Computed values

At the r2SCAN+rVV10 level, a t-HfO₂ (001) slab in vacuum (P42/nmc, 4 cation layers) (orientation given for a 3.6 × 3.6 × 5.2 Å bulk cell, uncapped film at its equilibrium in-plane lattice constants, areas referred to the as-cut film) (remark: not checked against measurements; the film left that phase as it relaxed, and what it became depends on the search; the k-mesh can miss a band edge) shows an ionisation energy (mean of both faces) of 8.57 eV, an electron affinity (mean of both faces) of 3.77 eV and a calculated band gap (counting any surface states) of 4.80 eV.